Calculated properties

1. KCmTe2 in R-3m: r²SCAN+rVV10 net magnetic moment 0.00 μB per formula unit
2. LiCm(CO3)2 in C2/c: DFT-r2SCAN net magnetic moment 7 μB per formula unit, magnetization 0.75 T
3. Cs2CuCmCl6 in Fm-3m: r²SCAN+rVV10 net magnetic moment 0.00 μB per formula unit
4. KCmTe4 in P4/nbm: r²SCAN+rVV10 net magnetic moment 0.00 μB per formula unit
5. CmCuZnP2 in P3m1: DFT-r2SCAN net magnetic moment 7 μB per formula unit, magnetization 0.90 T, spin polarization ratio at the Fermi level 100 %
6. InCmBr6 in C2: r²SCAN+rVV10 net magnetic moment 7 μB per formula unit, magnetization 0.31 T
7. EuAl2CmO6 in Imm2: DFT-r2SCAN net magnetic moment 13 μB per formula unit, magnetization 1.45 T, spin polarization ratio at the Fermi level 100 %
8. Cm3SbO7 in Cmcm: DFT-r2SCAN net magnetic moment 0.00 μB per formula unit
9. RbMnCmWO6 in P21: r²SCAN+U net magnetic moment 2 μB per formula unit, magnetization 0.16 T
10. CmCr2B6 in Immm: DFT-r2SCAN net magnetic moment 5.69 μB per formula unit, magnetization 0.80 T, spin polarization ratio at the Fermi level 13 %
11. Cm2H4Te in R-3m: DFT-r2SCAN net magnetic moment 0.00 μB per formula unit
12. GdCo2CmO6 in Pmc21: r²SCAN+U net magnetic moment 0.00 μB per formula unit
13. Sr2CmSbO6 in P21/c: DFT-r2SCAN net magnetic moment 0.00 μB per formula unit
14. Cm(SO4)Cl in P21/c: DFT-r2SCAN net magnetic moment 0.00 μB per formula unit
15. KCm2F8 in C2/m: DFT-r2SCAN net magnetic moment 13 μB per formula unit, magnetization 0.92 T, spin polarization ratio at the Fermi level 100 %
16. KCmCl4 in P-1: r²SCAN+rVV10 net magnetic moment 0.00 μB per formula unit
17. BiFe2CmO6 in Pmc21: r²SCAN+U net magnetic moment 0.00 μB per formula unit
18. CmHAt2 in P63/mmc: r²SCAN+rVV10 net magnetic moment 0.00 μB per formula unit
19. YScCmSbO7 in Imma: DFT-r2SCAN net magnetic moment 0.00 μB per formula unit
20. AlCmO3 in R-3c: DFT-r2SCAN net magnetic moment 0.00 μB per formula unit
21. Eu2CmTaO6 in P21/c: DFT-r2SCAN net magnetic moment 7 μB per formula unit, magnetization 0.57 T
22. Y3Cu2CmO8 in P4mm: r²SCAN+U net magnetic moment 0.00 μB per formula unit
23. Cm2ReO5 in I4/m: DFT-r2SCAN net magnetic moment 0.00 μB per formula unit
24. Cm2O2Se in P-3m1: DFT-r2SCAN net magnetic moment 0.00 μB per formula unit